- C on O's site with added H near the interface of amorphous Al2O3 on amorphous InGaZn4O7, 6.6 Å into the amorphous InGaZn4O7 from interface 1: hybrid DFT (HSE06) (remark: one site in one model; this method missed its lab check) a_iso (115In, atom with the most spin, q = +4) 3307.1 MHz
- Co (#194), one fluorine atom captured by a single vacancy, ferromagnetic state, vacancies in thermodynamic equilibrium, F₂ pressure of 1 bar, provided no compound precipitates: r²SCAN on rescaled RPBE geometries (remark: not checked against measurements; this functional tends to overestimate metals' moments) log₁₀ c_eq (dissolved F atoms per host atom, T = 100 °C) -3.8, log₁₀ c_eq (dissolved F atoms per host atom, T = 400 °C) -3.5, log₁₀ c_eq (dissolved F atoms per host atom, T = 800 °C) -3.3
- wurtzite-type GaN with lithium substituted on 4.17% and tantalum on 4.17% of the cation sites, σ = 0, single SQS configuration, Ga₄₄Li₂Ta₂N₄₈: hybrid DFT (HSE06) (remark: the same calculation in r2SCAN+rVV10 missed its lab check) ε_xx^∞ (x ⊥ c) 5.17, ε∞ (E ∥ c) 5.35
- HfO₂, orthorhombic Pbca, antipolar, V_O site fraction 1.56%, uncompensated, Hf₃₂O₆₃ supercell in its lowest-energy orientation, clamped to the 0% biaxially strained (001) plane of the polar phase: DFT (r2SCAN) (remark: not checked against measurements) energy difference from the polar Pca2_1 film, E − E_film(Pca2_1) -15.4 meV per formula unit
- monoclinic HfO2 (P21/c), Fe on Hf's site: hybrid DFT (HSE06) (remark: this charge state isn't settled) nearest-neighbor Fe-O distance (charge state +4) 1.77 Å, off-center distance of the Fe dopant, charge state +4 0.49 Å, nearest-neighbor Fe-O distance (charge state +2) 1.78 Å, off-center distance of the Fe dopant, charge state +2 0.44 Å, nearest-neighbor Fe-O distance (charge state -1) 1.95 Å, off-center distance of the Fe dopant, charge state -1 0.13 Å
- α-quartz SiO2(10-10) with 7.6 vicinal silanols per nm², after adsorbing 6.1 HF per nm², surface area of 1.31 nm² per cell: r²SCAN+rVV10 pre-modification mean Bader charge of surface Si that becomes bonded to 1 added F 3.36 e, average Bader charge on surface Si atoms with 1 added F, after surface modification 3.37 e, initial mean bond distance to back-bonded O neighbours, intact bonds, for surface Si that takes up 1 added F 1.616 Å, final mean length of surviving Si–O back bonds at surface Si coordinated by 1 added F 1.607 Å
- CH3CH2O adsorbed on Ir(111) precovered with 2.9 CH2CHCH2 per nm², 1.03 nm² cell: RPBE//rev-vdW-DF2 (remark: the same calculation in rev-vdW-DF2 missed its lab check on clean surfaces; the layer rearranges into a higher form than its reference, and a lower one may exist) ΔE_form with CH₄, H₂O and H₂ gases as the energy reference 3.23 eV, ΔΔE_ads vs. clean surface (positive = weaker binding) 0.60 eV
- Zn(C₂H₅)₂ adsorbed on the Mo(110) surface precovered with 2.9 × 10^14 (CH₃)₃CN/cm², in-plane cell area 1.75 nm²: rev-vdW-DF2 (remark: an adsorbed state may be short-lived; only a state on top of the layer, and a chemisorbed one may have been missed; it may split as it lands) net charge of the adsorbed species by Bader analysis 0.00 e, ΔΦ (after minus before adsorption) 0.06 eV, highest harmonic vibrational frequency of the adsorbate 2989 cm-1
- elementary step Si₂Cl₆(ads) → SiCl₂SiCl₃(ads) + Cl(ads) on CH₂CHCH₂-precovered (1.9 nm⁻²) δ-Ni₂Si(100) with Ni termination, indexed in the b < a < c setting, in-plane cell area 1.05 nm²: optB88-vdW//rev-vdW-DF2 (remark: the same calculation in rev-vdW-DF2 missed its lab check on clean surfaces' barriers; the saddle is mainly another motion than the bond's breaking; the clean surface's value is doubtful) transition-state destabilization relative to the clean surface, both energies referenced to the gas (positive = less stable) 0.00 eV
- Ga₃AlP₄ (#215), La_Al defect, chemically ordered alloy: DD-RSH-CAM nearest-neighbor La-P distance (charge state +1) 2.71 Å, off-center distance of the La dopant, charge state +1 0.64 Å, nearest-neighbor La-P distance (charge state 0) 2.75 Å, off-center distance of the La dopant, charge state 0 0.10 Å
- the aqueous conversion of [La(C2O4)2(H2O)4]⁻ (dodecahedral, singlet, ligand bound by 4 carboxyl O) to [La(C2O4)2(H2O)5]⁻ (square antiprismatic, singlet, ligand bound by 3 carboxyl O), balanced by liquid water; ligand, in any protonation state: oxalate: r²SCAN-D4/SMD//B3LYP-D4 with no outer waters (remark: not checked against measurements) standard Gibbs energy change at 25 °C 10.9 kJ mol⁻¹
- a regular Si-O bond near the interface of HfO2/SiO2 on Si(110), 1.0 Å into the amorphous SiO2 from interface 1, the upper (110) face of Si against SiO2, total charge 0, reaction: among the atoms of Si-O + H2, a step that breaks H-H and forms O-H and Si-H: RPBE (remark: one path at one site in one model; a more direct path may be much lower; may include a change elsewhere in the stack; not checked against measurements) reverse barrier 0.33 eV
- gaseous LaCl3(NMe3), name: trichloro(trimethylamine)lanthanum: PBE0-D3(BJ)//ωB97X-D3(BJ) (remark: not checked against measurements) IE_v 9.93 eV, first adiabatic ionization energy (cation fragmented but still loosely held together) 8.34 eV, electron affinity (adiabatic) 0.56 eV, VDE of the anion 1.21 eV
- gas-phase formation of ReHF₅ and SiF(CH₃)₃ from ReF₆ and SiH(CH₃)₃ via ligand exchange: ωB97M-V//ωB97X-D3(BJ) Eckart tunnelling correction κ for the highest-energy TS at 100 °C 1, Eckart tunnelling correction κ for the highest-energy TS at 200 °C 1, Eckart tunnelling correction κ for the highest-energy TS at 300 °C 1, Eckart tunnelling correction κ for the highest-energy TS at 400 °C 1
- hydroxylated (0001) surface of α-Al₂O₃ with a bridging OH density of 15.3 nm⁻², Al atom (in C2H5Al; bonded to C, and to 3 O of the surface) of the adsorbed product of the step O-H* + O-AlEt2* → (O)2AlEt* + C2H6 (earlier: AlEt3 monomer binds at O-H and loses Et as C2H6), at a coverage of 0.73/nm²: r²SCAN+rVV10 (remark: the product may have lower forms) Δz above the uppermost heavy atom of the adsorbate-free surface 0.7 Å
- low-density amorphous InGaZnO₄ (5.24 g/cm³), O atom (bonded to 1 In and 2 Ga; 2.52 Å from the defect) at an O vacancy with one H 2.1 Å away (charge -1; as H on metal; the missing O was bonded to 2 Ga and 1 Zn; the metals nearest to the vacant site are Ga at 1.4 Å, Ga at 1.4 Å, Zn at 1.9 Å, Ga at 3.8 Å and In at 3.8 Å): HSE06 on r²SCAN geometries (remark: such values missed their lab check; a learned potential made the glass; metals trap two of the electrons, and in HSE06 such forms are almost never as stable as charge +1) electric quadrupole coupling constant C_Q of the O-17 nucleus 5.16 MHz
- cyclo[CH(SiI)CHCHCHCH]* → cyclo[CH(Si)CHCHCHCH]* + I* on the Si-terminated ZrSi₂(021) surface (axes c < a < b): harmonic transition-state theory on rev-vdW-DF2 (remark: this method missed its lab check on barriers) log10(k_f/s⁻¹) at 200 °C 11.6, log10(k_f/s⁻¹) at 300 °C 12.1, log10(k_f/s⁻¹) at 400 °C 12.4, base-10 logarithm of the per-site reverse rate constant in s⁻¹ at 300 °C and unit coverages 2.5
- Ga vacancy near the SiO₂/Al₀.₂₅Ga₀.₇₅N interface, polar faces, 5.8 Å from interface 1 toward the Al₀.₂₅Ga₀.₇₅N bulk, metal-polar (0001) Al₀.₂₅Ga₀.₇₅N/SiO₂ boundary, bonds to 4 N: hybrid DFT (HSE06) (remark: one site in one model; the defect moves or rebonds away from this site; includes a wider rearrangement of the stack; not converged with the cell's size; an unsure charge correction; this method missed its lab check) energy of the +4/+3 transition level relative to the valence-band edge of Al₀.₂₅Ga₀.₇₅N 0.28 eV, E_CBM(Al₀.₂₅Ga₀.₇₅N) − ε(+4/+3) 3.44 eV, thermodynamic transition level ε(+4/+3) relative to the valence band maximum of amorphous SiO₂ 1.18 eV, E_CBM(a-SiO₂) − ε(+4/+3) 6.30 eV, energy of the +3/0 transition level relative to the valence-band edge of Al₀.₂₅Ga₀.₇₅N 0.99 eV, E_CBM(Al₀.₂₅Ga₀.₇₅N) − ε(+3/0) 2.73 eV
- TaN (#189), ε-phase, shear on the (11-20) plane in the [0001] direction, all other stresses relaxed: RPBE (remark: the same calculation in r2SCAN missed its lab check) ideal shear strength (ISS) taken as the first peak in true stress 22.8 GPa
- Ga-Zn-O in the amorphous phase (Ga:Zn at. ratio 1:5), Zn atom (bonded to 4 O; 1.98 Å from the defect) at an O vacancy holding one H (charge +1; as H on metal; the missing O was bonded to 1 Ga and 3 Zn; nearest metals Zn at 1.9 Å, Ga at 2.0 Å, Zn at 2.0 Å, Zn at 2.4 Å and Zn at 3.1 Å): HSE06 on r²SCAN geometries (remark: such values missed their lab check; a learned potential made the glass; the sign means little, as η is near 1) ⁶⁷Zn quadrupolar coupling constant C_Q -20.4 MHz
- clean β-Mo₂N(001), ordered monolayer of the carboxylic acid C9H18O2 (R-COOH → RCOO* + ½ H2, R = octyl), 3.69 molecules per square nanometre, with 2 in the computational cell: rev-vdW-DF2 (remark: not checked against measurements; r2SCAN+rVV10's magnetism here may be an artefact; the uncoated surface has a lower, rebuilt form) reaction energy per molecule relative to the uncoated surface and gas-phase molecules (negative = favorable) -2.90 eV, grafting energy per unit area from the vapour onto the ungrafted surface (negative = favourable) -10.7 eV/nm²
- displacement of 3 H₂O from [Cu(H₂O)₆]²⁺(aq) by C₅H₁₀NO₂S⁻(aq) to form [Cu(C₅H₁₀NO₂S)(H₂O)₃]⁺(aq), ligand, in any protonation state: L-methioninate: PBE0-D3(BJ)/SMD//B3LYP-D4 with 12 explicit outer waters (remark: the same calculation in ωB97M-V/SMD missed its lab check; the method's mean absolute error on like measurements is 3.3 log units) base-10 logarithm of the binding constant K at 25 °C 14.0
- hexafluorobutadiene adsorbed on a free monolayer of WS2, 0.72 intact molecules per nm²: RPBE-D3//r²SCAN+rVV10 (remark: not checked against measurements) adsorption energy, defined as E(adsorbate/surface) − E(surface) − E(free adsorbate) -0.35 eV
- pristine GaAs(110), W atom (in F5W; bonded to 5 F, and to As of the surface) of the adsorbed product of the step WF6 → WF5* + F*, at a coverage of 0.74/nm²: HSE06 ΔSCF on r²SCAN+rVV10 geometries (remark: its lab check passed, but had no case like this; its calibration, in a metal, may not carry over; the product may have lower forms; less sure, as electrons probably drifted into a level that the hole pulls down; less sure for a transition metal in a compound) W 4f7/2 binding energy (referenced to the vacuum level of the adsorbate-free surface, calibrated to one measured line) 40.71 eV
- 4H-SiC, silicon-site vanadium complexed with a carbon vacancy, 4H polytype, charge +2, spin 1/2, on the hexagonal site of C and the quasi-cubic site of Si, about Cs symmetry, nucleus: Si with 3 C at 1.84 to 1.86 Å, 2.94 Å from the atom with the most spin: hybrid DFT (HSE06) ∫(ρ↑ − ρ↓) dV over the atom's Voronoi cell -0.010 electrons, local s-channel spin population (PAW-sphere projection) -0.002 electrons, site-projected net spin of p character (PAW sphere) -0.006 electrons, N_d↑ − N_d↓ in the atom's PAW sphere 0.001 electrons
- monoclinic ZrO₂, F_O-N_O, charge -1, spin 1/2, on the O site with 4 Zr at a mean 2.21 Å and the O site with 3 Zr at a mean 2.09 Å, about C1 symmetry, nucleus: Zr with 7 O at 2.08 to 2.26 Å, 3.24 Å from the atom with the most spin: DD-PBE0 on HSE06 geometries (remark: hardly checked against measurements for such a metal; the orbital term is left out, and may be large; the isotropic part lacks core polarization) ⁹¹Zr dipolar hyperfine term T (A∥ = a_iso + 2T) -7.12 MHz
- gaseous Pt(MeCp)Me2(NH2), name: amidodimethyl(methylcyclopentadienyl)platinum: ωB97X-D3(BJ) smallest platinum–carbon internuclear separation (central atom to ligand) 2.049 Å, longest Pt–C distance from the central atom to a ligand 2.366 Å, distance between the platinum and nitrogen atoms 2.012 Å, bond angle ∠(C–Pt–C) 85 °, C-Pt-MeCp angle 129 degrees, C-Pt-N bond angle 89 °
- LaF3(0001), ligand transfer F* + CCl4 → Cl* + CFCl3, which hands Cl to a top La atom (originally bonded to 9 F), 1.33 nm² cell: r²SCAN+rVV10 (remark: other bonds change too) d_Cl-La (new bond, product) 3.11 Å
- indium on the aluminum site near the interface of a-Al₂O₃ on a-InGa₃Zn₂O₈, 4.8 Å into the amorphous Al2O3 from interface 2, at a site bonded to 5 O, Fermi level at the VBM of amorphous InGa3Zn2O8, against tetragonal In and fcc Al: HISS (remark: one site in one model; a hybrid's energy for a metal is a doubtful reference; not checked against measurements) formation energy of the defect with charge q = 0 3.71 eV
- amorphous In-Ga-Zn-O (In:Ga:Zn = 1:3:2), O atom (bonded to 2 Ga and 1 Zn; 3.36 Å from the defect) at interstitial H (charge +1; as a hydroxyl; nearest metals Ga at 2.3 Å, Zn at 2.4 Å, Zn at 2.5 Å, Zn at 2.7 Å and Ga at 2.9 Å): LAK on r²SCAN geometries (remark: such values missed their lab check; a learned potential made the glass; includes a lasting rearrangement of the glass) electric quadrupole coupling constant C_Q of the O-17 nucleus 3.73 MHz
- bare (0001)-oriented rhenium surface, ordered monolayer of the carboxylic acid C19H38O2 (R-COOH → RCOO* + ½ H2, R = octadecyl), 4.36 molecules per square nanometre, with 2 in the computational cell: rev-vdW-DF2 (remark: this kind of calculation missed its lab check; such changes were mostly too negative) WF shift vs. uncoated substrate -1.70 eV
- MgZn₇Se₈ (#216), Cr_Zn defect, ordered compound, not a random alloy, Wyckoff site 4b, 4 × Se at d_avg = 2.47 Å: r²SCAN with HSE06 band edges (remark: less sure for a partly filled d or f shell; the host's gap may be too narrow; this method missed its lab check) charge-state transition level (+/0) referenced to the VBM 0.85 eV, charge-state transition level (+/0) under the CBM 1.65 eV, charge-state transition level (0/−) referenced to the VBM 2.09 eV, charge-state transition level (0/−) under the CBM 0.41 eV